Computed values

Crystal & System & Theory & Remark & Phosphorus 2p3/2 core-electron binding energy shift (ΔCEBE) from P bonded to 3 H in gaseous PH3 [eV] \\
\hline
bare, unpassivated (10-10) GaN & P atom (bonded to 3 H, and to Ga of the surface) of intact adsorbed PH3, surface coverage 1.01 nm⁻² & HSE06 ΔSCF on r²SCAN+rVV10 geometries & not checked against measurements & -0.16 \\